## AP-AlSe/PtSe2 with GaSe-type AlSe above PtSe2, AbC AccA stacking, site order bottom to top, uppercase = anion, coherently strained layers
rev-vdW-DF2 with spin-orbit coupling results
remark: not checked against measurements
calculated band gap E_g: 1.07 eV

## aqueous [WO3(C6H4NO2)(OH)]²⁻, distorted octahedral, singlet, ligand bound by 1 carboxyl O and 1 ring N; ligand, in any protonation state: picolinate
B3LYP-D4/C-PCM with no outer waters results
W–O(carboxyl) distance: 2.245 Å
length of the bond between W and the ring N of the ligand: 2.404 Å
shortest W–O_oxo bond distance: 1.775 Å
longest W=O_oxo separation: 1.795 Å
W–O(hydroxo) bond length: 2.069 Å